{"compound": "Sc2Ti3Si4", "space_group": "No. 14", "method": "r2SCAN+rVV10", "ΔHf [eV atom⁻¹]": -0.89}
{"compound": "PtSnSi", "space_group": "No. 216", "method": "DFT-r2SCAN", "ΔHf [eV atom⁻¹]": -0.29}
{"compound": "MgRuO4", "space_group": "No. 65", "method": "DFT-r2SCAN", "ΔHf [eV atom⁻¹]": -1.55}
{"compound": "Na2CdSiS4", "space_group": "Pmn21", "system": "no spin", "method": "r2SCANh", "ΔHf [eV atom⁻¹]": -1.09}
{"compound": "NaLaPdO3", "space_group": "No. 12", "method": "DFT-r2SCAN", "ΔHf [eV atom⁻¹]": -2.16}
{"compound": "GdMg2Cu9", "space_group": "No. 194", "method": "DFT-r2SCAN", "ΔHf [eV atom⁻¹]": -0.16}
{"compound": "Ti3GaAl2", "space_group": "P-3m1", "method": "DFT-r2SCAN", "ΔHf [eV atom⁻¹]": -0.33}
{"compound": "ZrNbCo4", "space_group": "No. 216", "method": "DFT-r2SCAN", "ΔHf [eV atom⁻¹]": -0.10}
{"compound": "Au2Bi3", "space_group": "No. 194", "method": "DFT-r2SCAN", "ΔHf [eV atom⁻¹]": 0.02}
{"compound": "Zr3TaO", "space_group": "Pm-3m", "method": "DFT-r2SCAN", "ΔHf [eV atom⁻¹]": -1.11}
{"compound": "La6WO12", "space_group": "No. 148", "system": "without spin polarization", "method": "DFT-r2SCAN", "ΔHf [eV atom⁻¹]": -3.50, "measured": "La6WO12 (phase not stated): formation enthalpy -6412 kJ/mol"}
{"compound": "Ti4Ga3C6", "space_group": "P63/mmc", "method": "DFT-r2SCAN", "ΔHf [eV atom⁻¹]": -0.35}
{"compound": "AgCu2SbSe4", "space_group": "No. 121", "method": "DFT-HSE06", "ΔHf [eV atom⁻¹]": -0.26}
{"compound": "calcite-type gallium borate", "system": "without spin polarization", "method": "DFT-HSE06", "ΔHf [eV atom⁻¹]": -2.23}
{"compound": "CaMg4Zn2", "space_group": "No. 136", "method": "r2SCAN+rVV10", "ΔHf [eV atom⁻¹]": -0.11}
{"compound": "ScTi3N", "space_group": "Pm-3m", "method": "DFT-r2SCAN", "ΔHf [eV atom⁻¹]": -0.71}